With revTPSS, we obtain for V2AlC MAX phase (P63/mmc) a computed bandgap of 0.0 eV. Measurements on it find a band gap of 0 eV (MAX phase, a metal, no gap).
Calculations on I-AuBr (+3% (001) biaxial strain) with r²SCANh yield a computed minimum direct band gap of 2.712 eV.
With GW (G0W0 from PBE), we obtain for Be$_2$YN$_2$Cl (P$\bar{6}$m2, no. 187) (+0.8% (0001) biaxial strain) a computed bandgap of 2.6 eV.
With GGA-PBEsol, we obtain for BaInAlO$_4$ (R3m, no. 160) a mean atomic volume of 14 A^3/atom.